Simulation summary

Q: What does r2SCAN+rVV10 give for the band of the O-H stretch of weakly hydrogen-bonded OH bonded to Si (mixed with the O-H stretch of hydrogen-bonded OH bonded to Hf; one mode per cell) at the reacting site after the step O-HfBr3* + H2O → O-HfBr2(OH)* + HBr (earlier: HfBr4 binds at O-H and loses Br as HBr) on (101) surface of α-cristobalite SiO₂ with 4.9 Q³ silanols/nm² (1.6 nm² cell) (remark: the product may have lower forms)?
A: The mean length of the stretching bonds is 0.971 Å, the Cartesian force constant between the bond's two atoms (along the bond) is 46.0 eV/Å², the share of the named motion in the band is 59 % and the hydrogen-bond length from H to O is 2.25 Å.

Task: estimate the CCSD(T) with measured sublimation enthalpies result for the reaction WBr5(g) + 5/2 H2(g) → W(s) + 5 HBr(g).
Answer: reaction enthalpy at 298 K 0.20 eV

Q: What does ωB97M-V without VV10//ωB97X-D3(BJ) give for gaseous YCl2(NEt2) (name: dichloro(diethylamido)yttrium)?
A: The dipole moment is 4.01 D.

Q: What does HSE06 on r2SCAN geometries give for a Ga atom (bonded to 4 O at 1.83 to 1.90 Å) in Ga₂O₃ in the amorphous phase (defect-free, quenched sample 6) (remark: such values missed their lab check; a learned potential made the glass)?
A: The quadrupole coupling C_Q of ⁷¹Ga is 16.2 MHz.

Task: estimate the r2SCAN+rVV10 result for the AbBcA BaCcB configuration of double-layer Ga₂Te₃ (α-In₂Se₃ structure type, outer cations tetrahedral, inner cations octahedral) (sites lettered from the bottom, anions in capitals) (remark: not checked against measurements; a layer's own planes slip at some shifts, so it may keep its form only by symmetry).
Answer: calculated band gap 0.25 eV

Q: What does DFT (r2SCAN) give for the O interstitial paired with Cl replacing C (Oᵢ–Cl_C) in 4H-SiC in P6₃mc, hexagonal (4H polytype, charge -1, on the C site with 4 Si at 1.89 Å) (remark: such values missed their lab check)?
A: The initial-state C 1s binding-energy shift from the perfect crystal (mean over 2 atoms 2.9 Å from the defect's centre, the lower in value of 2 sorts there) is -0.84 eV, the initial-state C 1s binding-energy shift from the perfect crystal (mean over 2 atoms 2.9 Å from the defect's centre, the higher in value of 2 sorts there) is -0.35 eV, the initial-state C 1s binding-energy shift from the perfect crystal (one atom 3.5 Å from the defect's centre) is -0.14 eV, the initial-state C 1s binding-energy shift from the perfect crystal (mean over 2 atoms 3.6 Å from the defect's centre) is -0.57 eV, the initial-state C 1s binding-energy shift from the perfect crystal (one atom 3.8 Å from the defect's centre) is -0.32 eV and the initial-state C 1s binding-energy shift from the perfect crystal (one atom 4.8 Å from the defect's centre) is -0.57 eV.

Task: estimate the optB88-vdW//rev-vdW-DF2 result for Al(N(CH3)2)2 adsorbed on Al/Rh-terminated RhAl(110) precovered with 11.9 Al per nm² (1.01 nm² cell) (remark: the same calculation in rev-vdW-DF2 missed its lab check on clean surfaces).
Answer: formation energy (against Al(s), CH4(g), NH3(g) and H2(g)) 0.95 eV and change in adsorption energy from the clean surface (positive if weaker) 0.38 eV

Q: What does RPBE//rev-vdW-DF2 give for CH₂CCH(ads) → CHCCH(ads) + H(ads) on the Ir(100) surface (remark: not checked against measurements)?
A: The reaction energy (each species adsorbed separately) is 0.43 eV.

Task: estimate the PBE0-D3(BJ)/SMD//B3LYP-D4 result for the aqueous etching reaction in which HF acts with ethanoic acid to split the Si–N bond of Si(NH₂)₂(OH)-NHSiH₃ (a model cluster for Si3N4) (3 further explicit waters, etchant at 1 mol/L, its parts already together, associative path) (remark: this method missed its lab check).
Answer: Gibbs energy of the first transition state relative to the separated reactants (Si-F forms, 25 °C) 1.0 kJ/mol and Gibbs energy of the third transition state relative to the separated reactants (Si-O forms, 25 °C) -38.5 kJ/mol

Task: estimate the r2SCAN-D4/SMD//B3LYP-D4 with no outer waters result for the aqueous equilibrium [ScCl(H2O)5]²⁺ + Cl⁻ ⇌ [ScCl2(H2O)5]⁺ (remark: the same calculation in ωB97M-V/SMD missed its lab check; the method's mean absolute error on like measurements is 10.1 log units).
Answer: log10 of the binding constant at 25 °C 6.4

Task: estimate the DFT (r2SCAN) result for an In atom (bonded to 5 O; 3.97 Å from the defect) at two interstitial H from a split H2 (charge 0; as one H on metal and a hydroxyl; the metals nearest to either H are Zn at 1.8 Å, In at 2.0 Å, Zn at 2.5 Å, In at 2.6 Å and In at 2.6 Å) in amorphous In-Zn oxide (In:Zn = 2:1) (remark: such values missed their lab check, which had only other elements; a learned potential made the glass).
Answer: quadrupole coupling C_Q of ¹¹⁵In -96 MHz and field-gradient asymmetry η 0.75

Q: What does HSE06 on r2SCAN+rVV10 geometries give for Ce-alloyed polar Pca2₁ Hf₀.₅Zr₀.₅O₂ with Ce on 12.5% of cation sites (clamped to the polar phase's (001) plane at 0% biaxial strain, in its own lowest orientation, one quasi-random Hf14Zr14Ce4O64 cell) (remark: not checked against measurements)?
A: The calculated band gap (counting any defect levels) is 3.88 eV.

Task: estimate the LDA on PBEsol geometries result for randomly placed Al vacancies in Nb3Al in Pm-3n (6.2 per 100 lattice sites, or 25% of the Al sites) (remark: the lattice partly rebuilt itself on relaxing; not fully relaxed).
Answer: density of states at the Fermi level 1.1 states/(eV atom)

Q: What does TASK on r2SCAN geometries give for the F-43m phase of ZnTe with Cl-for-Te substitution at 6.25% of the Te positions (doping level 1.1×10²¹ cm⁻³) (periodic array of neutral dopants, at the undoped r2SCAN+rVV10 lattice, no spin-orbit coupling) (remark: not checked against measurements)?
A: The energy of the conduction valley at L relative to the band edge (undoped host) is 0.263 eV and the change on doping in the energy of the conduction valley at L relative to the band edge is 0.283 eV.

Task: estimate the optB88-vdW//rev-vdW-DF2 result for the reaction N2* → 2 N* on Si-terminated tetragonal WSi2(112) precovered with 14.5 Si per nm² (1.24 nm² cell) (remark: not checked against measurements; the surface itself rearranges; the layer rearranges into a lower form than its reference; an adsorbed state may be short-lived; the search may have missed a lower arrangement of the layer).
Answer: reaction energy (each species adsorbed separately) -3.13 eV

Q: What does PBE0-D3(BJ)//ωB97X-D3(BJ) give for the gas-phase dissociative ionization e⁻ + ZrCl3(hmds) → ZrCl2(hmds) + Cl⁺ + 2 e⁻ (hmds: bis(trimethylsilyl)amido) (remark: not checked against measurements)?
A: The thermochemical threshold energy at 0 K is 17.92 eV.

Q: What does DFT (r2SCAN) give for an O atom (bonded to 3 Ga; 2.43 Å from the defect) at interstitial H (charge +1; as a hydroxyl; nearest metals Ga at 2.4 Å, Ga at 2.4 Å, Ga at 2.8 Å, Ga at 3.0 Å and Ga at 3.1 Å) in a-Ga-Zn-O (cation ratio Ga:Zn = 5:1) (remark: such values missed their lab check; a learned potential made the glass)?
A: The quadrupole coupling C_Q of ¹⁷O is 4.37 MHz and the field-gradient asymmetry η is 0.22.

Q: What does harmonic transition-state theory on optB88-vdW//rev-vdW-DF2 give for CH₃CH(CH₃)OH* → CH₃CH(CH₃)O* + H* on Ru(0001) with 1.3 2,3-dimethylbutadiene molecules per nm² preadsorbed (1.59 nm² cell, dmbd: 2,3-dimethylbutadiene) (remark: the same calculation in rev-vdW-DF2 missed its lab check on clean surfaces' barriers; may be too fast, as any rise to the separated fragments isn't counted)?
A: The log10 of the forward rate constant in s⁻¹ (200 °C) is 10.2, the log10 of the forward rate constant in s⁻¹ (300 °C) is 10.7 and the log10 of the forward rate constant in s⁻¹ (400 °C) is 11.0.

Q: What does r2SCAN ΔSCF give for an O atom (neighbours Ga at 1.83 Å (which has 4 O), Ga at 1.95 Å (5 O), Zn at 2.14 Å (4 O), Zn at 2.37 Å (5 O); 2.97 Å from the defect) at an O vacancy (charge +2; the missing O was bonded to 2 Ga and 1 Zn; nearest metals Zn at 2.8 Å, Ga at 2.9 Å, Ga at 3.0 Å, Zn at 3.0 Å and Ga at 3.3 Å) in a-Ga-Zn-O (cation ratio Ga:Zn = 1:2) (remark: not checked against measurements; a learned potential made the glass; includes a lasting rearrangement of the glass; without the cell's charged background, about 0.2 eV higher per unit of positive charge)?
A: The core-level O 1s binding-energy shift (relative to its element's mean in the defect-free film) is 0.33 eV.

Task: estimate the r2SCAN+rVV10 result for Na/Sc co-doped zinc-blende ZnO (8.33% Na and 8.33% Sc, as fractions of cation sites) (stress-free, one quasi-random Zn40Na4Sc4O48 cell) (remark: not checked against measurements).
Answer: lattice constant a 4.593 Å

Q: What does LAK give for F on N's site in a stack of amorphous HfO2 and amorphous SiO2 between TiN(001) electrodes with 1.7 more O per nm² (in the electrode's outer plane at interface 1 (with the amorphous HfO2), at a site bonded to 5 Ti, 8.6×10¹³ per cm²) (remark: one site in one model; only its sign was checked against measurements)?
A: The shift of the electron barrier (positive if the effective work function rises) is -0.10 eV.

Q: What does ωB97X-D3(BJ) give for the vapor-phase exchange reaction [Hf(N(CH₃)₂)4] + SiH(CH₃)₃ → [HfH(N(CH₃)₂)3] + Si(CH₃)₃(N(CH₃)₂)?
A: The activation entropy at 298 K and 1 bar (from separated reactants, singlet path) is -231.2 J/(mol K) and the zero-point contribution to the activation enthalpy (from separated reactants, singlet path) is 14.8 kJ/mol.

Task: estimate the PBEsol on HSE06 geometries result for N on O's site next to N on O's site in monoclinic ZrO2 in P21/c (charge +3, spin 1/2, on the O site with 3 Zr at a mean 2.09 Å and the O site with 3 Zr at a mean 2.09 Å, about C1 symmetry, nucleus: Zr with 5 O at 2.01 to 2.13 Å and 2 N at 2.30 to 2.36 Å, 2.3 Å from the atom with the most spin).
Answer: quadrupole coupling eQVzz/h of ⁹¹Zr 51.2 MHz and net spin on the atom (in its Voronoi cell) 0.091 electrons

Q: What does r2SCAN on r2SCAN+rVV10 geometries give for an N atom (in C6H16NSi; bonded to 2 C and Si) of reacted SiH3(NiPr2) (split into C6H16NSi (on Cu) and H (on Cu)) on clean Cu(100) (coverage 0.99 per nm²) (remark: other products may be lower)?
A: The Bader charge of N (ground state) is -1.54 e, the Bader charge of N (with the core hole, counting its charge) is -1.33 e and the adsorbate's gain of Bader electrons with the core hole (which overstates the charge transfer) is 0.59.